DFT results

We ran r2SCAN + transition-state theory on H at an interstitial site in amorphous In-Zn oxide (In:Zn = 1:2 at. ratio) (156-atom supercell, sample 5) (remark: a learned potential made the glass; not checked against measurements) and found that its ratio of the proton's diffusivity to the deuteron's (at 100 °C) is 1.6, its ratio of the proton's diffusivity to the deuteron's (at 200 °C) is 1.5, its ratio of the proton's diffusivity to the deuteron's (at 300 °C) is 1.4 and its ratio of the proton's diffusivity to the deuteron's (at 400 °C) is 1.4. When H interstitial in low-density amorphous InGaZnO4 (5.24 g/cm³) (168-atom supercell, sample 6) is calculated with r2SCAN + transition-state theory (remark: a learned potential made the glass; not checked against measurements), the ratio of the proton's diffusivity to the deuteron's (at 100 °C) is 2.7, the ratio of the proton's diffusivity to the deuteron's (at 200 °C) is 2.2, the ratio of the proton's diffusivity to the deuteron's (at 300 °C) is 2.0 and the ratio of the proton's diffusivity to the deuteron's (at 400 °C) is 1.8. When interstitial H in amorphous In-Zn oxide (In:Zn = 1:5) (150-atom sample no. 3) is calculated with r2SCAN + transition-state theory (remark: a learned potential made the glass; not checked against measurements), the ratio of the proton's diffusivity to the deuteron's (at 100 °C) is 1.9, the ratio of the proton's diffusivity to the deuteron's (at 200 °C) is 1.7, the ratio of the proton's diffusivity to the deuteron's (at 300 °C) is 1.6 and the ratio of the proton's diffusivity to the deuteron's (at 400 °C) is 1.5. We ran r2SCAN + transition-state theory on H_i in a-In-Ga-Zn-O (In:Ga:Zn = 2:1:2) (161-atom supercell, sample 1) (remark: a learned potential made the glass; not checked against measurements) and found that its ratio of the proton's diffusivity to the deuteron's (at 100 °C) is 3.5, its ratio of the proton's diffusivity to the deuteron's (at 200 °C) is 2.5, its ratio of the proton's diffusivity to the deuteron's (at 300 °C) is 2.0 and its ratio of the proton's diffusivity to the deuteron's (at 400 °C) is 1.8. When H at an interstitial site in amorphous In-W oxide (In:W = 14:1 at. ratio) (156-atom supercell, sample 1) is calculated with r2SCAN + transition-state theory (remark: a learned potential made the glass; not checked against measurements), the ratio of the proton's diffusivity to the deuteron's (at 100 °C) is 1.1, the ratio of the proton's diffusivity to the deuteron's (at 200 °C) is 1.2, the ratio of the proton's diffusivity to the deuteron's (at 300 °C) is 1.2 and the ratio of the proton's diffusivity to the deuteron's (at 400 °C) is 1.3.